Calculated properties

| crystal | system | method | remark | result |
|---|---|---|---|---|
| decomposition of SiHCl3* to SiCl3* + H* over silicon-terminated TaSi2(10-12) with preadsorbed fluorine (15.7 atoms/nm²) | A = 1.53 nm² | harmonic transition-state theory on RPBE//rev-vdW-DF2 | the layer has a lower arrangement that the search missed; the surface itself rearranges; counts from the reactant's rearranged layer; the top may be too high, as its layer is in a higher form than the reactant's; the search may have missed a lower arrangement of the layer; may include a further rebuilding of the surface; may be too fast, as any rise to the separated fragments isn't counted | log10 of the reaction probability per collision from the gas (300 °C, if the layer doesn't block it) -26.9 |
| bond-breaking step RuOF4* → RuF4* + O* on aluminum-precovered ruthenium (0001), 13.8 Al nm⁻² | A = 1.02 nm² | harmonic transition-state theory on RPBE//rev-vdW-DF2 | no saddle, as the path falls straight to the products; may be too fast, as any rise to the separated fragments isn't counted; further bonds break past the saddle | log10 of the reaction probability per collision from the gas (300 °C) 0.0 |
| H loss from SiH3N(CH3)2* to give SiH2N(CH3)2* and H* on the Si-terminated (112) facet of tetragonal-phase WSi2 already carrying 8.0 Cl adatoms per nm² | A = 1.24 nm² | harmonic transition-state theory on optB88-vdW//rev-vdW-DF2 | the same calculation in rev-vdW-DF2 missed its lab check on clean surfaces' barriers; the layer has a lower arrangement that the search missed; the surface itself rearranges; may include a further rebuilding of the surface; may be too fast, as any rise to the separated fragments isn't counted | log10 of the reaction probability per collision from the gas (300 °C, if the layer doesn't block it) -14.5 |
| Ni(PF3)4* ⟶ Ni(PF3)3* + PF3* on Al/Ni-terminated NiAl(110) with an Al(CH3) areal density of 4.9 per nm² | A = 1.64 nm² | harmonic transition-state theory on rev-vdW-DF2 | this method missed its lab check on clean surfaces' barriers; any barrier to entering the layer is left out; only an estimate, as no saddle converged | log10 of the reaction probability per collision from the gas (300 °C, if the layer doesn't block it) -6.3 |
| reaction Ti(N(CH3)2)3(Cp)* → Ti(cyclo[CCHCHCHCH])(N(CH3)2)3* + H* on Si-terminated C54-TiSi2(111) precovered with 4.4 I per nm² | A = 1.82 nm² | harmonic transition-state theory on RPBE//rev-vdW-DF2 | the layer rearranges into a higher form than its reference, and a lower one may exist; may be too fast, as any rise to the separated fragments isn't counted | log10 of the reaction probability per collision from the gas (300 °C, if the layer doesn't block it) -38.9 |
| reaction Rh(CH2CHCHCH2)(Cp)* → Rh(CH2CHCHCH)(Cp)* + H* on Rh(111) precovered with 5.7 NH per nm² | A = 1.57 nm² | harmonic transition-state theory on optB88-vdW//rev-vdW-DF2 | the same calculation in rev-vdW-DF2 missed its lab check on clean surfaces' barriers; may be too fast, as any rise to the separated fragments isn't counted | log10 of the reaction probability per collision from the gas (300 °C, if the layer doesn't block it) -3.5 |
| the reaction Cu(hfac)(cod)* → Cu(cod)* + hfac* on Al-terminated θ-CuAl2(001) precovered with 1.6 CH3CH(CH2)CH3 per nm² | 1.83 nm² cell, cod: 1,5-cyclooctadiene, hfac: hexafluoroacetylacetonate | harmonic transition-state theory on RPBE//rev-vdW-DF2 | the layer has a lower arrangement that the search missed; the layer rearranges into a lower form than its reference; no saddle was found on the path; may be too fast, as any rise to the separated fragments isn't counted | log10 of the reaction probability per collision from the gas (300 °C, if the layer doesn't block it) -4.0 |
| reaction Ir(CH2CHCHCH2)(Cp)* → Ir(CH2CHCHCH2)* + (Cp)* on Ir(111) precovered with 1.9 (Cp) per nm² | A = 1.61 nm² | harmonic transition-state theory on RPBE//rev-vdW-DF2 | the layer has a lower arrangement that the search missed; any barrier to entering the layer is left out; DFT didn't follow the whole path; may be too fast, as any rise to the separated fragments isn't counted | log10 of the reaction probability per collision from the gas (300 °C, if the layer doesn't block it) -23.4 |
| cleavage of adsorbed SiH4 to adsorbed SiH3 plus adsorbed H on Ni/Si-terminated NiSi(111) precovered to 1.9 dmap per nm² | 1.54 nm² cell, dmap: 1-dimethylamino-2-propoxide | harmonic transition-state theory on rev-vdW-DF2 | this method missed its lab check on clean surfaces' barriers; the layer has a lower arrangement that the search missed | log10 of the reaction probability per collision from the gas (300 °C, if the layer doesn't block it) -3.4 |
| reaction Mo(CH2CHCH2)Cp(CO)2* → Mo(CH2CHCH2)(CO)2* + (Cp)* on Mo(321) precovered with 10.8 H per nm² | A = 1.67 nm² | harmonic transition-state theory on r2SCAN+rVV10//rev-vdW-DF2 | the same calculation in rev-vdW-DF2 missed its lab check on clean surfaces' barriers; the barrier may be too high, as the path starts above the reactants' lowest state; may be too fast, as any rise to the separated fragments isn't counted | log10 of the reaction probability per collision from the gas (300 °C, if the layer doesn't block it) 0.0 |
| dissociation of adsorbed AlH(CH3)2 into adsorbed Al(CH3)2 and H on N(CH3)2-precovered Al/Sc-terminated Al3Sc(111) (4.3 N(CH3)2/nm²) | A = 1.16 nm² | harmonic transition-state theory on r2SCAN+rVV10//rev-vdW-DF2 | the same calculation in rev-vdW-DF2 missed its lab check on clean surfaces' barriers; any barrier to entering the layer is left out | log10 of the reaction probability per collision from the gas (300 °C, if the layer doesn't block it) 0.0 |
| reaction Ni(CH2CHCH2)2* → Ni(CH2CHCH2)* + CH2CHCH2* on Ni-terminated δ-Ni2Si(100) (axes b < a < c) precovered with 2.9 N(CH3)2 per nm² | A = 1.05 nm² | harmonic transition-state theory on rev-vdW-DF2 | this method missed its lab check on clean surfaces' barriers; the layer rearranges into a higher form than its reference, and a lower one may exist; DFT didn't follow the whole path; may be too fast, as any rise to the separated fragments isn't counted | log10 of the reaction probability per collision from the gas (300 °C, if the layer doesn't block it) 0.0 |